First-principles data

r²SCAN run on Sn₃ZnSr (No. 107) finished: unscreened intraband plasma energy = 6.14 eV, lowest bare plasma energy over all polarisations = 2.39 eV, position of the lowest plasmon resonance = 12.08 eV, solar absorptance of an opaque sample = 36 %, visible light transmission (VLT) through a 10 nm film = 18 %, bandwidth of hyperbolic dispersion = 0.62 eV
r²SCAN+U shifted to the HSE06 gap run on Al₄Mn₃YO₁₂ (No. 204) finished: long-wavelength index of refraction = 2.03, high-frequency dielectric constant = 4.11, index of refraction at 589 nm = 2.08, constringence = 29, absorption threshold for vertical transitions at α = 1 μm⁻¹ = 4.49 eV, calculated offset of the absorption onset above the band gap = 0.08 eV
GW (G0W0 from r²SCAN) run on SnYF₇ (No. 4) finished: calculated band gap Eg = 9.89 eV
r²SCAN run on SrCaGaGeN (P21/m) finished: bulk modulus = 57 GPa
r²SCAN run on ZrHfGeC (No. 187) finished: worst-axis ρ0λ = 26.5 ×10⁻¹⁶ Ω m²
r²SCAN run on AgPd(BF4)2 (C2/m) finished: band-gap shift per unit pressure = 10.8 meV/GPa, calculated change in band gap per unit volumetric strain = -0.35 eV, calculated logarithmic volume derivative of the minimum direct bandgap = -0.28 eV, d ln μ/d ln V of the magnetic moment μ = -0.08, incompressibility K = 32.9 GPa
r²SCAN+U run on GaCoTlO₄ (No. 74) finished: ΔHf = -1.37 eV per atom
r²SCAN run on YNaFr₂F₆ (No. 225) finished: hull distance = 0.0 meV atom⁻¹, theoretical density = 5.84 g/cc, E_form (SOC) = -3.560 eV per atom
r²SCAN+rVV10 run on Rb3SnBiSb2 (Cm) finished: nearest-neighbour spacing d(Sb–Sb) = 2.90 angstrom, nearest-neighbour Sn–Sb distance = 2.92 angstrom, nearest-neighbour Sn–Bi distance = 2.95 angstrom, nearest-neighbour Rb–Sn distance = 3.67 angstrom, nearest-neighbour Rb–Bi distance = 3.74 angstrom
r²SCAN run on NiNb₃C (No. 63) finished: bulk modulus = 225 GPa
r²SCAN run on PuMg₂Ba₃O₉ (No. 164) finished: barium 5d density of states at the Fermi energy per eV per barium atom = 0.026, plutonium 6d density of states at the Fermi energy per eV per plutonium atom = 0.001, plutonium 5f density of states at the Fermi energy per eV per plutonium atom = 0.012, oxygen 2p density of states at the Fermi energy per eV per oxygen atom = 0.23
r²SCAN run on AuNb₂C (No. 166) finished: rigidity modulus = 88.5 GPa, modulus of elasticity in tension = 232 GPa, Poisson coefficient = 0.31, theoretical density = 10.9 g/cc, incompressibility K = 200 GPa, universal anisotropy index A^U = 0.71